| Crystal | Symmetry | Theory | Remark | E_form [eV/atom] | measured |
|---|---|---|---|---|---|
| In2Ga3SbAs4 | R3m | DFT (PBEsol) | - | -0.2 | - |
| Mg3SbH3 | Pm-3m | DFT-LDA | - | 0.1 | - |
| ordered Ge2.5Si0.5N4 | I-4 | DFT (PBEsol) | doubtful: it includes the strain energy of another functional's geometry | -0.3 | - |
| NaCl-type rubidium bromide | - | MACE-MPA-0 (machine-learned potential) | - | -1.9 | formation enthalpy -394.59 kJ/mol (298 K) |
| InTe | R3m | PBE+D3(BJ) | - | -0.3 | InTe (I4/mcm): formation enthalpy -17.2 kcal/mol (298 K) |
| In4B3P7 | R3m | DFT (PBE) | - | 0.1 | - |
| AgCuBr2 | P-4m2 | r²SCAN+D3(BJ) | doubtful: it includes the strain energy of another functional's geometry | -0.4 | - |
| Ta4NbMo3C4 | Pm | DFT (PBEsol) | - | -0.5 | - |
| ScYGaN3 | Cm | r2SCAN meta-GGA | doubtful: it includes the strain energy of another functional's geometry | -1.4 | - |
| W2CrO9 | Cmmm | DFT (PBE) | - | -1.8 | - |
| LiCuO2 | P3m1 | DFT (PBE) | doubtful: it includes the strain energy of another functional's geometry | -0.9 | - |
| ReSTe | R3m | DFT-LDA | - | -0.2 | - |